DFT results

According to hybrid DFT (HSE06), interstitial C in monoclinic zirconia (charge +1, spin 1/2, about C1 symmetry, nucleus: Zr with 7 O at 2.07 to 2.37 Å and 1 C at 2.34 Å, 2.34 Å from the atom with the most spin) (remark: this charge is never the stable one; the isotropic part is numerically unsure by about 3 MHz; the isotropic part lacks core polarization) has a smallest-magnitude principal value of the ⁹¹Zr hyperfine tensor of 8.65 MHz, an A(⁹¹Zr) principal value (middle in magnitude) of 9.91 MHz and a ⁹¹Zr principal hyperfine coupling constant of largest magnitude of 11.1 MHz.

At the harmonic transition-state theory on r2SCAN+rVV10//rev-vdW-DF2 level, the reaction RuH2(PF3)2* → RuH(PF3)2* + H* on Ru(0001) (remark: the same calculation in rev-vdW-DF2 missed its lab check on barriers; a ligand is bound by another atom than usual) shows a log10 k_fwd (s⁻¹) at 200 °C of 11.9, a log10 k_fwd (s⁻¹) at 300 °C of 12.1 and a log10 k_fwd (s⁻¹) at 400 °C of 12.3.

At the r2SCAN+rVV10 level, ZrO2:Lu,Nb (12.5 and 12.5 cat%, respectively) in the monoclinic P21/c phase (relaxed lattice parameters and positions (zero stress), one Zr24Lu4Nb4O64 SQS, no configurational averaging) shows a monoclinic angle of 99.0 deg and a volume/cation of 34.92 Å3.

At the optB88-vdW//rev-vdW-DF2 level, a niobium trialuminide(001) slab (#139) (outer planes as cut: AlNb/Al2/AlNb/Al2 at depths of 0.0/2.2/4.3/6.5 Å, axes: 3.8 × 3.8 × 8.6 Å) (remark: not checked against measurements) shows a γ_surf (at mid-range chemical potentials) of 2.3 J/m².

At the r2SCAN+rVV10 level, one CH4 molecule in OH-containing amorphous SiO2 (OH/Si molar ratio 1/6, cell composition Si36O75H6) (solute at rest in its lowest-energy site in one amorphous cell, centred 3 Å from the nearest atom of the solute-free host, minimum solute–host separation r(H–O) = 2.53 Å) (remark: the glass is a bond-switching model) shows a 13th highest guest harmonic frequency in the frozen-host approximation of 150 cm-1, a 14th highest guest harmonic frequency in the frozen-host approximation of 100 cm-1 and a 15th highest guest harmonic frequency in the frozen-host approximation of 100 cm-1.

According to hybrid DFT (HSE06), interstitial K in low quartz (silica) (M_tot = 1 μ_B at q = 0, M_tot = 0 μ_B at q = -1, metastable state at q = 0) (remark: one charge is never the lowest (negative U)) has a ΔQ (0/-1) of 6.20 amu^½ Å and a largest single-atom relaxation between charge states 0 and -1 of 0.44 Å.

At the r2SCAN+rVV10 on rescaled rev-vdW-DF2 geometries level, an interstitial boron impurity just beneath the (110) face of molybdenum (B areal density 1.8 nm⁻², energetically preferred site in the top 2.15 Å of the solid) (remark: the same calculation in rev-vdW-DF2 missed its lab check on pure metals) shows an absorption energy of B relative to BH3(g) − 3/2 H2(g) (negative = exothermic) of -0.32 eV and an E_rel with respect to B_ads of 0.67 eV.

According to ωB97X-D3(BJ), the transition state of the gas-phase reaction Al(CH3)3 + cyclo[NHSiH2NHSiH2] → Al(cyclo[NSiH2NHSiH2])(CH3)2 + CH4 (singlet path; second reactant: a molecular model of a silazane ring of two Si; surface modeled: silicon nitride) has a bond-breaking Al···C distance of 2.14 Å, an order of the breaking aluminum-carbon bond from Mayer analysis of 0.65, a bond-breaking H···N distance of 1.28 Å, an order of the breaking hydrogen-nitrogen bond from Mayer analysis of 0.39, a forming Al–N bond length of 1.93 Å and a Mayer's bond order for the nascent aluminum-nitrogen bond of 0.59.

At the HSE06+rVV10 on r2SCAN+rVV10 geometries level, one Rh atom on a free-standing h-BN monolayer with a four-atom vacancy (one B atom plus its three nearest neighbors removed) (as adsorbed, periodic sheet model with 68 atoms) shows a highest occupied eigenvalue aligned to the electrostatic vacuum potential on the atom's side of -5.23 eV and a LUMO energy relative to the vacuum level on the atom's side of -2.89 eV.

According to HSE06 on r2SCAN geometries, an O atom (bonded to 3 In and 1 Ga; 3.68 Å from the defect) at interstitial H (charge -1; as a hydroxyl; nearest metals Ga at 2.4 Å, Zn at 2.5 Å, Zn at 2.5 Å, Zn at 2.9 Å and Ga at 3.1 Å) in low-density a-InGaZnO4 (ρ = 5.53 g/cm³) (remark: such values missed their lab check; a learned potential made the glass; it may ionize in a larger cell; metals trap two of the electrons, and in HSE06 such forms are almost never as stable as charge +1; includes a lasting rearrangement of the glass) has a NQCC C_Q for ¹⁷O of -2.43 MHz.

According to DFT (r2SCAN), wurtzite Al0.75Sc0.25N doped with Zr (6.25% of cation sites), charge-compensated by cation vacancies (2.08% of cation sites) ((0001)-oriented film at +3% biaxial strain, single Al32Sc12Zr3N48 special quasirandom structure) (remark: not checked against measurements) has an a of 3.377 Å and a unit-cell parameter c of 4.761 Å.

According to r2SCAN+rVV10 with PBEsol's Born charges and ε∞, rutile TiO2 ((110) film strained 25% of the way to the lattice of SnO2, space group Imma, the ideal rutile cell's axes a ≤ b, single domain at 0 K and fixed strain) (remark: this method missed its lab check; functionals disagree on whether it's polar; its symmetry isn't settled; undoped rutile TiO2 comes out much too soft) has an average static dielectric constant of 1800, a static εr perpendicular to the film surface of 203, a static dielectric tensor component εaa of 189, a static relative permittivity along the b axis of 189 and a static dielectric constant along c of 5040.

At the DFT-LDA level, anatase-phase TiO2 in which 1 Y and 1 V replace Ti atoms in a cell of 8 formula units (lowest arrangement found, stress-free, space group Cmm2, the ideal anatase cell's axes a ≤ b) (remark: not checked against measurements; functionals give different space groups; includes local shifts around the defects) shows an average polar displacement of Ti along a of 0.000 Å, an average Ti polar off-centering along b of 0.000 Å and a mean polar displacement Δ_Ti along c of 0.004 Å.

According to r2SCAN+rVV10, a slab model of the orthorhombic Pbcn HfO2 (111) surface (free-standing, 5 cation layers) (indexed with a = 4.9 Å, b = 5.7 Å, c = 5.2 Å, clean slab biaxially strained by -3%) (remark: this method missed its lab check; the film left that phase as it relaxed, and what it became depends on the search) has an interlayer relaxation between cation layers 1 and 2 relative to the bulk (numbered from the surface, averaged over both faces) of -6.6 % and an interlayer relaxation between cation layers 2 and 3 relative to the bulk (numbered from the surface, averaged over both faces) of -5.1 %.

According to DFT (r2SCAN), an unsupported (110) film with a thickness of 0.38 nm, made of nickel disilicide (#225) (2 ML thick) (remark: this method missed its lab check on elements' work functions) has a Φ of 4.47 eV.

According to DFT (r2SCAN), Fe migration by the vacancy mechanism in bixbyite In2O3 (Ia-3) (path: the lowest for long-range travel, on In's site, paired with a vacancy of In, charge -3) (remark: a rival form or path lies close; the supercell may bias an open shell's anisotropy; not checked against measurements) has a minimum eigenvalue of ΔPij = Pij(saddle) − ⟨Pij(ground state)⟩, averaged over orientations, P being the elastic dipole tensor (positive for expansion) of -7.9 eV, a middle eigenvalue of ΔP = P_saddle − ⟨P_ground state⟩, with ⟨ ⟩ the average over orientations (positive for lattice expansion) of 2.0 eV and a largest eigenvalue of ΔPij = Pij(saddle) − ⟨Pij(ground state)⟩ averaged over orientations (positive for lattice expansion) of 4.4 eV.